Computed values

rhombohedral BiBa2SbO6 (R-3, No. 148) was studied in GAM, where its E_f equals -1.85 eV per atom.
tetragonal CoScSi (P4/nmm, No. 129) was studied in DFT-r2SCAN (remark: without LO-TO splitting), where its highest phonon wavenumber at q = 0 (without LO–TO splitting) equals 393 1/cm.
cubic MgCaRb2F6 (Fm-3m, No. 225) (pressure: 3 GPa) was studied in DFT-PBEsol, where its volume per atom equals 14.6 A^3/atom.
Within PET-OMat-S (machine-learned potential), tetragonal Ga2Mo5Hf (P-4m2, No. 115) is found to have an E_f of -0.13 eV per atom.